Q: What does DFT (r2SCAN) give for Bi at the Σ9 (221)[1-10] symmetric tilt grain boundary in fcc Cu (substituting for Cu 1.6 Å from the boundary plane, one solute atom per 0.77 nm²) (remark: this method missed its lab check)?
A: The E_seg vs. substitutional solute in bulk Cu (E_seg < 0: segregation favored) is -0.56 eV.